{"compound": "N1 Ti3 Zn1", "space_group": "Cmcm, orthorhombic", "method": "r2SCAN", "elongation of the equilibrium crystal shape": 1.04, "flatness of the minimum-surface-energy crystal shape": 1.17, "dominant facet family's share of the equilibrium crystal shape (ECS) area [%]": 30, "average surface energy of the equilibrium crystal shape [J/m²]": 2.166, "formation energy ΔEf for a 5 nm crystallite [eV per atom]": -0.772, "Wulff shape sphericity Ψ": 0.94}
{"compound": "Ga1 Hf4 N2", "space_group": "Cmcm, orthorhombic", "method": "r2SCAN", "elongation of the equilibrium crystal shape": 1.09, "flatness of the minimum-surface-energy crystal shape": 1.03, "dominant facet family's share of the equilibrium crystal shape (ECS) area [%]": 45.2, "average surface energy of the equilibrium crystal shape [J/m²]": 1.93, "formation energy ΔEf for a 5 nm crystallite [eV per atom]": -1.068, "Wulff shape sphericity Ψ": 0.91}
{"compound": "N16 Zr15", "space_group": "P1̄, triclinic", "method": "r2SCAN+rVV10", "elongation of the equilibrium crystal shape": 1, "flatness of the minimum-surface-energy crystal shape": 1.02, "dominant facet family's share of the equilibrium crystal shape (ECS) area [%]": 32.9, "average surface energy of the equilibrium crystal shape [J/m²]": 1.83, "formation energy ΔEf for a 5 nm crystallite [eV per atom]": -1.783, "Wulff shape sphericity Ψ": 0.82}
{"compound": "Sc6IrO12", "space_group": "R-3", "method": "r2SCAN", "elongation of the equilibrium crystal shape": 1, "flatness of the minimum-surface-energy crystal shape": 1.28, "dominant facet family's share of the equilibrium crystal shape (ECS) area [%]": 55, "average surface energy of the equilibrium crystal shape [J/m²]": 1.128, "formation energy ΔEf for a 5 nm crystallite [eV per atom]": -3.082, "Wulff shape sphericity Ψ": 0.86}
{"compound": "Ni1 Si1 Zr1", "space_group": "Pnma, orthorhombic", "method": "r2SCAN", "elongation of the equilibrium crystal shape": 1.05, "flatness of the minimum-surface-energy crystal shape": 1.05, "dominant facet family's share of the equilibrium crystal shape (ECS) area [%]": 22.4, "average surface energy of the equilibrium crystal shape [J/m²]": 2.18, "formation energy ΔEf for a 5 nm crystallite [eV per atom]": -0.681, "Wulff shape sphericity Ψ": 0.95}
{"compound": "Bi1 Sb3 Te6", "space_group": "R3m, rhombohedral", "method": "r2SCAN+D4", "elongation of the equilibrium crystal shape": 1}
{"compound": "Li1 O5 Sc4", "space_group": "I4/m, tetragonal", "method": "r2SCAN+rVV10", "elongation of the equilibrium crystal shape": 1.01, "flatness of the minimum-surface-energy crystal shape": 1, "dominant facet family's share of the equilibrium crystal shape (ECS) area [%]": 43, "average surface energy of the equilibrium crystal shape [J/m²]": 1.47, "formation energy ΔEf for a 5 nm crystallite [eV per atom]": -3.119, "Wulff shape sphericity Ψ": 0.91}
{"compound": "AlB2-type HfB₂", "method": "r2SCAN", "elongation of the equilibrium crystal shape": 1, "flatness of the minimum-surface-energy crystal shape": 1.02, "average surface energy of the equilibrium crystal shape [J/m²]": 3.177, "formation energy ΔEf for a 5 nm crystallite [eV per atom]": -0.819, "Wulff shape sphericity Ψ": 0.94}
{"compound": "Ca1 Sn3", "space_group": "Pm3̄m, cubic", "method": "r2SCAN+rVV10", "elongation of the equilibrium crystal shape": 1, "flatness of the minimum-surface-energy crystal shape": 1, "average surface energy of the equilibrium crystal shape [J/m²]": 0.676, "formation energy ΔEf for a 5 nm crystallite [eV per atom]": -0.271, "Wulff shape sphericity Ψ": 0.96}
{"compound": "Co3 Fe2 Ga1", "space_group": "P3̄m1, trigonal", "method": "r2SCAN", "elongation of the equilibrium crystal shape": 1, "flatness of the minimum-surface-energy crystal shape": 1.01, "average surface energy of the equilibrium crystal shape [J/m²]": 2.513, "formation energy ΔEf for a 5 nm crystallite [eV per atom]": -0.026, "Wulff shape sphericity Ψ": 0.96}
{"compound": "Ti3ZnO", "space_group": "Cmcm", "method": "r2SCAN+rVV10", "elongation of the equilibrium crystal shape": 1.04, "flatness of the minimum-surface-energy crystal shape": 1.03, "dominant facet family's share of the equilibrium crystal shape (ECS) area [%]": 28, "average surface energy of the equilibrium crystal shape [J/m²]": 2.27, "formation energy ΔEf for a 5 nm crystallite [eV per atom]": -1.097, "Wulff shape sphericity Ψ": 0.95}
{"compound": "Co1 Ga1 Ru6", "space_group": "P4/mmm, tetragonal", "method": "r2SCAN", "elongation of the equilibrium crystal shape": 1, "flatness of the minimum-surface-energy crystal shape": 1.039, "average surface energy of the equilibrium crystal shape [J/m²]": 2.17, "formation energy ΔEf for a 5 nm crystallite [eV per atom]": 0.353}